DFT results

[r2SCAN] non-crystalline InGaZnO₄ formed by cooling at 3 kelvin per picosecond, O atom (bonded to 3 In and 1 Zn; 2.94 Å from the defect) at an O vacancy holding two H (charge 0; as two H on metals; the missing O was bonded to 3 In and 1 Zn; nearest metals Zn at 1.9 Å, In at 2.2 Å, In at 2.2 Å, In at 2.3 Å and Ga at 3.1 Å) (remark: not checked against measurements; a learned potential made the glass; with the core hole its sign may differ): initial-state O 1s binding-energy shift (relative to its element's mean in the defect-free film) = 0.38 eV, initial-state O 1s binding-energy shift (relative to the same atom without the defect) = 0.10 eV